Compound	Symmetry	System	Theory	Remark	Result
a free-standing (111) film of 5 cation layers cut from monoclinic (P21/c) HfO2	-	with 6 H2O taken up on each face per 49 Å² cell	r2SCAN+rVV10	this method missed its lab check	E_surf (mean of both faces, relative to the crystal and free H2O at 0 K) -0.67 J/m²; reaction energy per H₂O taken up by the bare film (negative if exothermic) -1.213 eV
B2 Ti1	No. 191	O interstitial migration, in the fastest direction, within the (001) plane, under 1 bar each of H2O and H2, as if the solution stayed dilute and no compound formed	RPBE + harmonic transition-state theory on rescaled r2SCAN geometries and vibrations	not checked against measurements	common logarithm of the permeability coefficient in atoms per metre per second at 100 °C -57.6; common logarithm of the permeability coefficient in atoms per metre per second at 400 °C -23.1; common logarithm of the permeability coefficient in atoms per metre per second at 800 °C -6.9
Ru(0001) slab with an ordered (2×2) overlayer of O adatoms in threefold hcp positions (¼ monolayer)	-	surface Ru atom (bonded to 9 Ru, and to N of the adsorbate; 1.2 Å below the adsorbate-free surface's top heavy atom) beside intact adsorbed 1,2,4-triazole, coverage 0.99 per nm²	r2SCAN on r2SCAN+rVV10 geometries	-	initial-state Bader charge of Ru (no core hole) 0.15 e; Bader charge of Ru with the core hole (hole charge included) -0.15 e
thermal ALD of Al3Sc on Al/Sc-terminated Al3Sc(111) from Sc(Me-amd)Cp2, then Al(CH3)2Cl, then H2	-	doses: 10 Pa for 2 s then 100 Pa for 10 s then 100 Pa for 10 s, with 5 s purges, Me-amd: N,N'-dimethylacetamidinate	a mean-field microkinetic model on optB88-vdW//rev-vdW-DF2 (worse than guessing on published processes)	this model missed its lab check; the model has no sink for the precursor's carbon, so any that stays limits growth; saturation is unsure, as dense layers rebuild the surface; no growth of Al3Sc, with solid ScN favoured; that may be false, as this functional puts deposition too far uphill; the co-reactant alone keeps depositing its own metal; not yet steady	net growth per cycle of aluminum at a deposition temperature of 300 °C -0.031 atoms/nm²; net growth per cycle of scandium at a deposition temperature of 300 °C -0.010 atoms/nm²